Simulation summary

With r²SCAN with semicore states, we obtain for an O atom (bonded to 3 In and 1 Zn at 2.05 to 2.27 Å) in amorphous mixed oxide of indium, gallium and zinc in the atomic proportions 1:1:4 (defect-free, quenched sample 6) (remark: such values missed their lab check; a learned potential made the glass) a ¹⁷O quadrupolar coupling constant C_Q of 1.93 MHz.
With LAK on r²SCAN geometries, we obtain for an O atom (bonded to 2 In and 1 Ga; 3.99 Å from the defect) at an O vacancy with one H 3.5 Å away (charge -1; as H on metal; the missing O was bonded to 2 In and 1 Ga; the metals nearest to the vacant site are In at 1.7 Å, In at 1.8 Å, In at 2.1 Å, In at 3.0 Å and In at 3.6 Å) in amorphous mixed oxide of indium, gallium and zinc in the atomic proportions 4:1:1 (remark: such values missed their lab check; a learned potential made the glass; it may ionize in a larger cell; metals trap two of the electrons, and in HSE06 such forms are almost never as stable as charge +1) a ¹⁷O quadrupolar coupling constant C_Q of 4.27 MHz.
Calculations on an O atom (bonded to 1 In and 2 Ga; 3.63 Å from the defect) at interstitial H (charge +1; as a hydroxyl; nearest metals Ga at 2.3 Å, Ga at 2.4 Å, In at 2.8 Å, Ga at 3.0 Å and Ga at 3.0 Å) in amorphous In-Ga oxide (In:Ga = 1:2) with HSE06 on r²SCAN geometries (remark: such values missed their lab check; a learned potential made the glass) yield a ¹⁷O quadrupolar coupling constant C_Q of 4.10 MHz.
With LAK on r²SCAN geometries, we obtain for an O atom (bonded to 1 Ga and 3 Zn; 2.90 Å from the defect) at an O vacancy holding one H (charge +1; as H on metal; the missing O was bonded to 2 In and 1 Ga; nearest metals Ga at 1.8 Å, In at 2.5 Å, In at 2.5 Å, Zn at 3.2 Å and In at 3.6 Å) in amorphous In-Ga-Zn oxide (In:Ga:Zn = 5:1:6) (remark: such values missed their lab check; a learned potential made the glass) a ¹⁷O quadrupolar coupling constant C_Q of 1.84 MHz.